thermal ALD of Ru on Ru(0001) from RuH2(PF3)4, then CH3CH2OH, doses: 10 Pa for 2 s then 100 Pa for 10 s, with 5 s purges | a mean-field microkinetic model on optB88-vdW//rev-vdW-DF2 (worse than guessing on published processes) (remark: this model missed its lab check; unlimited, CVD-like growth from an endless supply of gas, with solid C favoured; not yet steady) | net Ru GPC at 200 °C 0.32 atoms/nm²